{"formula": "Al₃CuCo", "sg": "I4mm", "case": "+2% (001) biaxial strain", "xc": "DFT (PBEsol)", "lattice strain Δd/d_0 of the (001) planes [%]": -3.049}
{"formula": "AlB3N4", "sg": "Imm2", "xc": "PBE+D3(BJ)", "theoretical energy gap [eV]": 2.3}